Computed values

## Zr2CBr2 MXene
PBEsol results
line resistivity at 8 nm linewidth and 300 K (square cross-section): 53.8 μΩ-cm

## orthorhombic Ca2Cu9Au (Pmmm)
PBEsol results
line resistivity at 8 nm linewidth and 300 K (square cross-section): 11.2 μΩ-cm

## Mg2InB2 (P-6m2)
PBEsol results
line resistivity at 8 nm linewidth and 300 K (square cross-section): 16.0 μΩ-cm

## hexagonal molybdenum mononitride (P-6m2)
PBEsol results
line resistivity at 8 nm linewidth and 300 K (square cross-section): 20.0 μΩ-cm

## rhombohedral CsKCl (R3m)
PBEsol results
line resistivity at 8 nm linewidth and 300 K (square cross-section): 41.6 μΩ-cm

## Ti3B2C2 (R-3m)
PBEsol results
line resistivity at 8 nm linewidth and 300 K (square cross-section): 38.9 μΩ-cm

## trigonal Hf3RuOs2 (P-3m1)
PBEsol results
line resistivity at 8 nm linewidth and 300 K (square cross-section): 30.6 μΩ-cm

## Sc2SnN (P63/mmc)
PBEsol results
line resistivity at 8 nm linewidth and 300 K (square cross-section): 21.9 μΩ-cm

## tetragonal La4NdRu4As2P2O6 (I4/mmm)
PBEsol results
line resistivity at 8 nm linewidth and 300 K (square cross-section): 39.0 μΩ-cm

## ErYSe2 (P4/mmm)
PBEsol results
line resistivity at 8 nm linewidth and 300 K (square cross-section): 37.0 μΩ-cm

## hexagonal PdPtSi (P-62m)
PBEsol results
line resistivity at 8 nm linewidth and 300 K (square cross-section): 37.6 μΩ-cm

## hexagonal Ti2SiN (P63/mmc)
PBEsol results
line resistivity at 8 nm linewidth and 300 K (square cross-section): 16.6 μΩ-cm

## ε1-copper germanide
PBEsol results
line resistivity at 8 nm linewidth and 300 K (square cross-section): 15.0 μΩ-cm

## CaCu5-type YCu5
PBEsol results
line resistivity at 8 nm linewidth and 300 K (square cross-section): 11.2 μΩ-cm